| compound | space group | functional | remark | result |
|---|---|---|---|---|
| Co3Ni2Pt4 | C2/m | r²SCAN | - | maximum atomic magnetic moment μ_max 2.16 Bohr magnetons; magnetization 0.90 T; abs(P(EF)) 67 %; ferromagnetic stabilization energy relative to the lowest competing magnetic order 10.7 meV per magnetic atom |
| monoclinic NiRu3Sb8 | P2/m, #10 | r²SCAN | the magnetic order is undecided | maximum atomic magnetic moment μ_max 0.26 Bohr magnetons; magnetization 0.03 T; abs(P(EF)) 44 % |
| monoclinic LiNi7Mo8O32 | P2, #3 | r²SCAN | the magnetic order is undecided | maximum atomic magnetic moment μ_max 1.63 Bohr magnetons; magnetization 0.12 T; abs(P(EF)) 46 %; ferromagnetic stabilization energy relative to the lowest competing magnetic order -2 meV per magnetic atom |
| monoclinic RbMo5O8 | C2/m, #12 | r2SCAN+U | - | maximum atomic magnetic moment μ_max 1.74 Bohr magnetons; magnetization 0.00 T |